First-principles data

Calculations on C₃H₆N₈O [P2₁/c] (1 GPa) with r2SCANh yield a calculated bandgap energy of 4.10 eV. With HSE12, we obtain for Rh₅PtNi₄ [P3m1] ([0001] axis strained uniaxially by -2.4%) a calculated bandgap energy of 0.00 eV. With r2SCAN+rVV10, we obtain for Co₄Al₃Si [R3] (+5.4% [1-100]/[0001] shear strain) a calculated bandgap energy of 0.00 eV. Calculations on Zr₃Pt₂Si₄ [C2/m] with HSE yield a calculated bandgap energy of 0.00 eV.